First-principles data

Compound	Space group	System	Functional	Remark	300 K Seebeck coefficient when doped to 1e+18 carriers per cubic centimeter [uV/K]	300 K Seebeck coefficient when doped to 1e+19 carriers per cubic centimeter [uV/K]	300 K Seebeck coefficient when doped to 1e+20 carriers per cubic centimeter [uV/K]	300 K Seebeck coefficient when doped to 1e+21 carriers per cubic centimeter [uV/K]
O₈P₂W	#12	hole carriers	r2SCAN + SOC	The holes are so heavy that they may hop rather than move in bands, which the calculation assumes	742	544	345	136